Calculated properties

1. Li2Y2USe6 (C2/m): r²SCAN+rVV10 electron effective mass 4.50 m_e
2. SrPb2SnCl8 (Pmmm, orthorhombic): r²SCAN+rVV10 electron effective mass 0.46 m_e
3. CaAl2C2 (P-3m1, trigonal): DFT-r2SCAN electron effective mass 0.40 m_e
4. Rb2TlVOF5 (I4mm, tetragonal): r²SCAN+U electron effective mass 21.00 m_e
5. GaPSe3S (P1, triclinic): r²SCAN+rVV10 electron effective mass 0.73 m_e
6. HoCrBr6 (C2): r²SCAN+U+rVV10 electron effective mass 3.10 m_e
7. delta-RbPbI3: r²SCAN+rVV10 electron effective mass 0.54 m_e
8. Tl3B3S10 (P-1, triclinic): DFT-r2SCAN electron effective mass 0.80 m_e
9. CsCuAuBr6 (P1, triclinic): r²SCAN+rVV10 electron effective mass 16.00 m_e
10. Ca2ZnO2Br2 (I4/mmm, tetragonal): r²SCAN+rVV10 electron effective mass 0.76 m_e
11. C14H10Br2HgN4S2 (C2/c, monoclinic): r²SCAN+rVV10 electron effective mass 11.00 m_e
12. Li4P2O7 (P21/c): DFT-r2SCAN electron effective mass 0.61 m_e
13. K3ScS3 (C2/m, monoclinic): r²SCAN+rVV10 electron effective mass 2.30 m_e
14. Cs3BeF5 (I4/mcm): DFT-r2SCAN electron effective mass 0.47 m_e
15. UCuPO (P4/nmm): DFT-r2SCAN electron effective mass 1.40 m_e
16. Li8NbO6 (P-1): DFT-r2SCAN electron effective mass 11.00 m_e